Computed values

Calculations on the (100) surface of Ir2CoNi (I-4m2) (7.2 Å film) with PBEsol+DMFT yield a largest lasting magnetic moment of any d shell in the paramagnetic regime of 1.222 μB, an instantaneous d-shell moment (maximum over sites) of 1.762 μB and a quasiparticle mass renormalization of 1.904.
With PBEsol+DMFT, we obtain for TaVGe (P-62m, No. 189) a largest lasting magnetic moment of any d shell in the paramagnetic regime of 0.638 μB and an instantaneous d-shell moment (maximum over sites) of 1.951 μB.
Calculations on a P atom occupying an O lattice site (PO) (site 7 of 8) in LaCuW2O8 (P-1, No. 2) (1 out of 16) with PBEsol+DMFT yield a largest lasting magnetic moment of any d shell in the paramagnetic regime of 0.026 μB and an instantaneous d-shell moment (maximum over sites) of 0.309 μB.
Calculations on a (10-10) film of ScCoGe (thickness t ≈ 11 Å (ordered-cell indices)) with PBEsol+DMFT yield a largest lasting magnetic moment of any d shell in the paramagnetic regime of 0.378 μB, an instantaneous d-shell moment (maximum over sites) of 1.479 μB and a quasiparticle mass renormalization of 1.374.